Calculated properties

At the r²SCAN ΔSCF level, a W atom (bonded to 1 H at 1.90 Å, 1 O at 2.30 Å and 7 W at 2.63 to 3.12 Å; bonded to the added H; in the electrode's outer plane) at interstitial H (1.3 Å outside the electrode's outer plane) in a stack of W(110)–monoclinic HfO2(010)–W(110) junction with O added at an areal density of 5.6 nm⁻² (remark: atoms' shifts narrowly missed their lab check; one small model of the interface) shows a ΔBE (W 4f, same atom, with defect minus without) of 0.13 eV.